DFT results

compound  method  gate voltage [V]  capacitive equivalent thickness [nm]
H|Si1Ge1|F at +1% strain with 16.5×10¹² holes per cm²  Ours   (LDA, charged gate)  -1.40  1.75
H|Si4|Cl at −2% strain with 19.7×10¹² holes per cm²  Quantum ESPRESSO (PBE, charged gate)  -1.47  1.76
CH3|Si2|Cl at +1.5% strain with 23×10¹² electrons per cm²  VASP (PBE, rigid bands)  3.58  1.63
F|Si3|H with 10×10¹² holes per cm²  Quantum ESPRESSO (PBE, charged gate)  -2.92  1.80
CH3|Si1Ge1|H at −1.5% strain with 16×10¹² electrons per cm²  DFT (r2SCAN)  3.41  1.60
H|Si5|Cl at −0.2% strain with 18×10¹² holes per cm²  Quantum ESPRESSO (PBE, charged gate)  -1.53  1.79
Cl|Ge5Si1|NC at −2% strain with 6×10¹² electrons per cm²  Ours   (LDA, charged gate)  -0.414  1.66
Cl|Si2Ge4|H with 3.6×10¹² electrons per cm²  Quantum ESPRESSO (PBE, charged gate)  -0.0444  1.71